r²SCAN gives LiSiBO4 (I-4) a theoretical density of 2.78 g/cm3, an E_compound − E_competing phases of 65 meV atom⁻¹ and a cohesion energy of 6.11 eV/atom.